HBr adsorbed on amorphous SiO2 with 4.1 F per nm² (coverage 0.69 per nm², intact) was studied in RPBE-D3//r2SCAN+rVV10 (remark: not checked against measurements; one small patch, and a learned potential made the glass; the surface is metastable, as it has a lower form), where its adsorption energy (negative if bound) equals -0.28 eV. Within r2SCAN+rVV10, HNMe2 adsorbed on hydroxylated α-Al2O3(0001), with 15.3 bridging OH per nm² (coverage 0.73 per nm², intact) (remark: not checked against measurements) is found to have an adsorption energy (negative if bound) of -0.63 eV. Within optB88-vdW//rev-vdW-DF2, CO adsorbed on Mo(110) precovered with 8.9 C per nm² (1.12 nm² cell) (remark: the same calculation in rev-vdW-DF2 missed its lab check on clean surfaces; the surface itself rearranges; the layer rearranges into a higher form than its reference, and a lower one may exist; the layer has a lower arrangement that the search missed; may include a further rebuilding of the surface) is found to have an adsorption energy (negative if bound) of -2.23 eV and a change in adsorption energy from the clean surface (positive if weaker) of -0.32 eV. CH4 adsorbed on Cl-terminated Si(111), with one Cl on each top Si atom (coverage 0.87 per nm², intact) was studied in HSE06-D3//r2SCAN+rVV10 (remark: not checked against measurements), where its adsorption energy (negative if bound) equals -0.11 eV. PCl3 on am-HfO2 with a surface OH concentration of 6.7×10¹⁴ cm⁻² (coverage 0.84 per nm², intact) was studied in HSE06-D3//r2SCAN+rVV10 (remark: not checked against measurements; one small patch, and a learned potential made the glass), where its adsorption energy (negative if bound) equals -0.97 eV. HCl adsorbed at the bare (010) face of β-Ga2O3 (coverage 0.73 per nm², intact) was studied in ωB97M-V//r2SCAN+rVV10 (remark: not checked against measurements; the surface is metastable, as it has a lower form; at best metastable, as a reacted form is lower in r2SCAN+rVV10), where its adsorption energy (negative if bound) equals -0.35 eV. HNEtMe adsorbed on bare Ir(111) (coverage 0.98 per nm², intact) was studied in rev-vdW-DF2 (remark: the same calculation in r2SCAN+rVV10 missed its lab check), where its adsorption energy (negative if bound) equals -1.51 eV. SnCl4 over a complete fcc-hollow H adlayer on Ru(0001) (coverage 0.99 per nm², intact) was studied in vdW-DF2 (remark: not checked against measurements), where its adsorption energy (negative if bound) equals -0.42 eV. Within r2SCAN+rVV10, iPrOH adsorbed on a free monolayer of MoS2 (coverage 0.72 per nm², intact) (remark: not checked against measurements) is found to have an adsorption energy (negative if bound) of -0.33 eV. Within r2SCAN+rVV10, H2 adsorbate on the clean (0001) surface of titanium (coverage 0.84 per nm², intact) (remark: this method missed its lab check; the slab's magnetism is unchecked; the slab's magnetism is probably much exaggerated; at best metastable, as a reacted form is lower in r2SCAN+rVV10) is found to have an adsorption energy (negative if bound) of -0.17 eV.